First-principles data

[PBE0-D3(BJ)//ωB97X-D3(BJ)] dissociative ionization of gaseous ScH₂(NH₂) to ScH₂⁺ + NH₂ + 2e⁻ by electron impact (remark: not checked against measurements; a ground state's spin is unsure): thermodynamic threshold energy at 0 K = 11.00 eV
[PBE0-D3(BJ)//ωB97X-D3(BJ)] gaseous GeH⁻, triplet, anion of: germylidyne radical (remark: the singlet is spin-contaminated, so the true gap is probably about twice this): singlet energy relative to the triplet (without ZPE) = 0.24 eV
[LDA] wurtzite Al0.75Sc0.25N with Si on 12.5% of the cation sites and compensating vacancies on 4.17% of the cation sites, stress-free, one quasi-random Al28Sc12Si6N48 cell, single domain (remark: not checked against measurements): C11 = 306 GPa, C12 = 147 GPa, C13 = 120 GPa, C33 = 234 GPa, C44 = 101 GPa
[r2SCAN] ZrO2 [Pca21], W on Zr's site (remark: the spin is unsure): W local moment for q = +1 (PAW sphere) = 0.83 μ_B, W local moment for q = 0 (PAW sphere) = 1.65 μ_B, W local moment for q = -1 (PAW sphere) = 2.35 μ_B, W local moment for q = -3 (PAW sphere) = 0.88 μ_B
[ωB97X-D3(BJ)] reactant complex of the gas-phase reaction Si(CH3)3(N(CH3)2) + HOSiH2OSiH2OH → Si(CH3)3(OSiH2OSiH2OH) + HN(CH3)2, singlet; path: proton relay through the neighboring OH; second reactant: a molecular model of a pair of neighbouring silanols; surface modeled: silica: r_Si–N (bond cleaved in the reaction) = 1.77 Å, MBO of the Si–N bond that breaks in the reaction = 0.91, H-O distance (shorter bond that the reaction breaks) = 0.97 Å, H-O Mayer bond order (shorter bond that the reaction breaks) = 0.91, H-O distance (longer bond that the reaction breaks) = 1.01 Å, H-O Mayer bond order (longer bond that the reaction breaks) = 0.83
[r2SCAN+rVV10] otherwise H-covered Si(001)-2×1 with rebonded SB steps, reaction SiH4(g) → SiH3* + H* (dissociative adsorption; SiH3 goes to the Ge atom and H to the Si atom) at two neighbouring rebonded atoms at a step's foot (bare Si and bare Ge), 4.73 nm² cell: zero-point vibrational contribution to the activation energy out of the adsorbed precursor state = -0.04 eV, ΔE_ZPE of the TS with respect to the separated reactants = -0.01 eV, zero-point vibrational contribution to ΔE_ads in the pre-reaction state = 0.03 eV, change in the product's energy relative to the separated reactants on including ZPE = 0.05 eV
[RPBE] a single Ni adatom on two layers of pseudomorphic Ni on Co(0001) (remark: the same calculation in r2SCAN+rVV10 missed its lab check on metal adatoms; the added element's arrangement is assumed): adsorption energy relative to the free atom (negative = bound) = -3.180 eV
[r2SCAN] 4H-silicon carbide, Al-on-Si substitution paired with antisite C on the Si sublattice, 4H host, C1-symmetric defect of net charge -1: mean separation of the defect's carbon atom from 3 neighbouring carbon atoms = 1.664 Å, total spin magnetic moment = 0 μ_B
[RPBE//r2SCAN+rVV10] initially clean (101̄0) surface of AlN after 3.2 N per nm² have each been replaced by 3 Br, reaction N(surface) + 3 HBr(g) → 3 Br(surface) + NH3(g), cell area 0.93 nm² (remark: not checked against measurements; a rebuilt layer, which a real surface needn't reach): integral reaction energy at this coverage, averaged from zero coverage = -2.62 eV, mean energy of reaction for raising the coverage from 2.2 per nm² to this value = -0.72 eV
[RPBE on r2SCAN geometries] Mo [Im-3m], Zr on Mo's site at the coherent twin boundary on (112) (remark: not checked against measurements): ΔE_seg (site adjacent to the fault plane, nearest position, negative = segregation favored) = -0.050 eV
[HSE06 on r2SCAN geometries] amorphous In-Ga-Zn oxide (In:Ga:Zn = 4:1:1), Ga atom (neighbours O at 1.81, 1.82, 1.85 and 1.86 Å; nearest metal In at 3.02 Å; 2.65 Å from the defect) at interstitial H (charge +1; as a hydroxyl; nearest metals Zn at 2.5 Å, In at 2.6 Å, Ga at 2.6 Å, In at 2.7 Å and In at 3.0 Å) (remark: such values missed their lab check; a learned potential made the glass): ⁷¹Ga quadrupolar coupling constant C_Q = 18.1 MHz, EFG asymmetry parameter η = 0.74
[RPBE ΔSCF on r2SCAN+rVV10 geometries] bare RuAl(110), Cl atom (in Cl3OW; bonded to W, and to Al and 2 Ru of the surface) of reacted WOCl4 (split into Cl3OW (on Al and Ru) and Cl (on Al and Ru)), coverage 1.00 per nm² (remark: not checked against measurements; other products may be lower): BE(Cl 2p3/2) + Φ(adsorbate-free surface) − BE(Cl 2p3/2, Cl bonded to W in WOCl₄ gas) = -2.34 eV